| compound | case | method | remark | result |
|---|---|---|---|---|
| amorphous SiO₂ film surface with an areal OH density of 4.1/nm² | W(CO)6 adsorbed, 1.45 nm² cell | r2SCAN+rVV10 | one patch of a glass that a learned potential made; the slab has a lower form | minimum O(molecule)–H(surface) distance 1.90 Å; adsorbate net charge from Bader analysis 0.00 e |
| Cu₂O(100) surface bearing 5.6 bridging OH groups per nm², representing the native oxide of copper | ethanol adsorbed, 1.43 nm² cell | r2SCAN+rVV10 | - | minimum O(molecule)–H(surface) distance 1.78 Å; minimum H(molecule)–O(surface) distance 1.92 Å; adsorbate net charge from Bader analysis -0.01 e |
| amorphous Al2O3 with 7.2 OH per nm² | MoO2Cl2 adsorbed on a full inhibitor layer of benzotriazole (bound by benzotriazole + OH* → C6H4N3* + H2O; 3.6 per nm²), less one molecule per cell,, 1.11 nm² cell | r2SCAN+rVV10 | one patch of a glass that a learned potential made; the slab has a lower form | minimum O(molecule)–H(surface) distance 1.85 Å; shortest distance from the molecule's Mo to an inhibitor's N 2.18 Å; height of the precursor Mo atom above the topmost heavy atom of the undisturbed layer -0.2 Å; adsorbate net charge from Bader analysis -0.20 e |
| AlN(0001) with a mixed 3:1 NH₂:NH₃ termination, one group on every top Al atom | trimethoxy(propyl)silane adsorbed, 1.00 nm² cell | r2SCAN+rVV10 | the polar slab has an unscreened field | minimum O(molecule)–H(surface) distance 2.36 Å; adsorbate net charge from Bader analysis -0.02 e |
| NH₂/NH-terminated amorphous Si₃N₄ (4.3 NH₂/nm², 4.3 NH/nm²) | Mo(CO)6 adsorbed on a full inhibitor layer of pivalic acid (bound by tBuCOOH + NH2* → C5H9O2* + NH3; 3.4 per nm²), less one molecule per cell,, 1.16 nm² cell | r2SCAN+rVV10 | one patch of a glass that a learned potential made; the slab has a lower form | minimum O(molecule)–H(surface) distance 2.38 Å; height of the precursor Mo atom above the topmost heavy atom of the undisturbed layer 0.9 Å; adsorbate net charge from Bader analysis -0.03 e |